Simulation summary

[DFT-LDA] B8 aluminum phosphide, neutral interstitial hydrogen (H_i), 48-atom cell: density of states within about 0.4 eV of the Fermi level = 0.131 states/eV per atom
[HSE06 hybrid DFT] Ca2PtGe2 in C2/m, Pb substituting for Ge (4-fold site), 1 in 12: density of states within about 0.4 eV of the Fermi level = 0.326 states/eV per atom
[r²SCAN+SOC] Ta2Sn3S2Se8 in P3m1, nitrogen substituting for sulfur (N_S) (next to 3 Ta), 1 in 6: density of states within about 0.4 eV of the Fermi level = 0.308 states/eV per atom
[SCAN] CoAuAgSn2 in P3m1, neutral vacancy on the gold sublattice (V_Au), 30-atom cell (remark: doubtful): density of states within about 0.4 eV of the Fermi level = 0.431 states/eV per atom, spin polarisation near the Fermi level = -18.09 %, net spin moment of the cell = 2.459 μB, largest spin moment on one atom = 0.802 μB
[r2SCAN meta-GGA] TiNi12 in I4/mmm, neutral vacancy on the nickel sublattice (V_Ni) (10-fold site), 26-atom cell: density of states within about 0.4 eV of the Fermi level = 1.226 states/eV per atom, spin polarisation near the Fermi level = -60.93 %, net spin moment of the cell = 12.52 μB, largest spin moment on one atom = 0.724 μB
[HSE06 hybrid DFT] Sc3CoGa3Ge2 in P31m, copper substituting for germanium (Cu_Ge), 1 in 6: density of states within about 0.4 eV of the Fermi level = 0.217 states/eV per atom
[r2SCAN meta-GGA] full-Heusler Co2FeSi, tungsten substituting for iron (W_Fe), 1 in 8: density of states within about 0.4 eV of the Fermi level = 0.299 states/eV per atom, net spin moment of the cell = 45.85 μB, largest spin moment on one atom = 3.111 μB
[DFT-LDA] Nb5Fe4Si4 in I4/m, neutral niobium antisite on the silicon site (Nb_Si), 26-atom cell: density of states within about 0.4 eV of the Fermi level = 0.784 states/eV per atom
[HISS] TiSnTaS6 in Cm, neutral vacancy on the sulfur sublattice (V_S) (next to 2 Sn and 1 Ti), 27-atom cell: density of states within about 0.4 eV of the Fermi level = 0.184 states/eV per atom
[WC] PdNi3Ga3Al in R3, neutral palladium antisite on the aluminum site (Pd_Al), 32-atom cell: density of states within about 0.4 eV of the Fermi level = 0.456 states/eV per atom
[HSE06 hybrid DFT] VPt14Zn in P4/mmm, neutral interstitial oxygen (O_i), 32-atom cell: density of states within about 0.4 eV of the Fermi level = 0.698 states/eV per atom
[vdW-DF] Sc5NO5 in C2/m, neutral vacancy on the scandium sublattice (V_Sc) (site 3 of 3), 33-atom cell: density of states within about 0.4 eV of the Fermi level = 0.204 states/eV per atom